1T-PtS2 monolayer, free-standing, with adjacent upper-face and lower-face S vacancies at minimum separation and one Pt atom was studied in HSE06+rVV10 on r²SCAN+rVV10 geometries (remark: the same calculation in r2SCAN+rVV10 missed its lab check; the empty opening is metastable), where its −ΔE_ads at the most stable site, relative to the free atom equals 5.72 eV, its saddle-point energy for passing through, measured from the free-atom limit equals -3.14 eV, its energy at the global minimum site vs. adatom on the pristine sheet equals -2.60 eV and its ETS for penetration vs. adatom on the pristine sheet equals -0.02 eV.